Calculations on the initial uptake of MoCl5 after the inhibitor (dimethylamino)trimethylsilane (100 Pa; a layer with a one-molecule gap in each cell wherever it stays) on clean Mo(110) vs. amorphous TiO2 with 4.1 OH/nm² (under 10 Pa of precursor) with transition-state theory on r2SCAN+rVV10 (no better than guessing on published processes) (remark: this method missed its lab check on sticking probabilities; first steps on ideal surfaces, not a film's selectivity; one patch of a glass that a learned potential made; this approach missed its lab check on selectivity; uptake on Mo(110) may be too high; uptake on TiO2 is rough) yield a log10(R_Mo(110)/R_TiO2) for uptake at 250 °C of 0.0, a log10(R_Mo(110)/R_TiO2) for uptake at 400 °C of 0.2 and a log10(R_Mo(110)/R_TiO2) for uptake at 550 °C of 0.8.